Crystal	Symmetry	System	Method	Remark	¹⁷⁷Hf Fermi contact hyperfine interaction [MHz]	Axial hyperfine constant b of hafnium-177 with A∥ = a + 2b [MHz]
monoclinic hafnium oxide	-	N in an interstitial position, charge +2, spin 1/2, about C1 symmetry, nucleus: Hf with 7 O at 2.03 to 2.26 Å and 1 N at 2.93 Å, 2.93 Å from the atom with the most spin	DFT-HSE06	the isotropic part lacks core polarization	20.9	1.63
HfZrO4 (HZO)	Pc	vacancy on the Hf sublattice, polar orthorhombic phase, Hf and Zr in alternate (001) planes, charge -1, spin 1/2, about C1 symmetry, nucleus: Hf with 7 O at 2.08 to 2.29 Å, 2.98 Å from the atom with the most spin	r2SCAN on HSE06 geometries	the state is in doubt; the isotropic part lacks core polarization	25.6	3.88
HfSiO4 (hafnium silicate)	I4_1/amd	N–vacancy complex (N_O–V_O), charge 0, spin 1/2, about Cs symmetry, nucleus: Hf with 7 O at 2.04 to 2.23 Å, 3.71 Å from the atom with the most spin	DFT-HSE06	this charge is never the stable one; the isotropic part lacks core polarization	45.7	5.93